MACE-MPA-0 (machine-learned potential) run on FeNiMn12Pd2 (Amm2) finished: volume per atom = 12 Å3/atom
MACE-MPA-0+D3(BJ) (machine-learned potential) run on rubidium silver oxide RbAgO2 (Cmcm, no. 63) (remark: doubtful: it relaxed to a cell whose proportions differ from the given one's by over 8%) finished: enthalpy of formation = -0.8 eV atom⁻¹